Calculated properties

According to PBEsol, Au5Ag4Ge (No. 123) has a bulk modulus B of 138 GPa.

At the LDA level, Bi2Pd (No. 225) (remark: doubtful: it includes the strain energy of another functional's geometry) shows a formation energy from the elements of -0.25 eV atom⁻¹.

At the PBEsol level, Na2HOBr (No. 11) shows a bulk modulus B of 26 GPa.

According to PET-OMat-S (machine-learned potential), BeCdSe2 (No. 33) has a formation energy from the elements of -0.69 eV atom⁻¹.

At the r2SCAN level, a Pt substitutional on Ni (Pt_Ni) in PdNiGe (No. 129) (1 in 8) shows an energy of substitution of -0.01 eV.

At the LDA level, VSnO4 (110) (No. 109) (6.9 Å film) shows a DOS within ~0.2 eV of EF of 0.310 states/eV per atom, a spin polarization near the Fermi level of 35.44 % and a largest local magnetic moment (spin contribution) of 1.300 Bohr magnetons.

At the BEEF-vdW level, L21 NbRu2Al shows a DOS within ~0.4 eV of EF of 0.119 states/eV per atom.

At the PBEsol level, the (110) surface of ScAuAgGa (F-43m) (4.6 Å film) shows a surface energy of 1.16 J m⁻².

According to PBEsol, MgCu2Zn10 (No. 2) has a DOS within ~0.4 eV of EF of 0.278 states/eV per atom.

At the r2SCAN level, ordered In1.5Ga0.5S3 (No. 1) shows a strong-absorption onset (α = 10 μm⁻¹) of 3.277 eV, a reflectance at 589 nm of 19.81 %, a refractive index at 589 nm of 2.602, an Im(ñ) at 589 nm of 0.072, a refractive index at 193 nm of 2.321 and an Im(ñ) at 193 nm of 1.619.

According to PBEsol, a neutral N vacancy (V_N) in Sc8C3N (No. 166) (48-atom cell) has a DOS within ~0.4 eV of EF of 0.777 states/eV per atom.

At the r2SCAN level, MnPdO4 (No. 2) shows a cell length a of 4.365 Å, a cell parameter along the b axis of 5.412 Å and a lattice parameter c of 5.430 Å.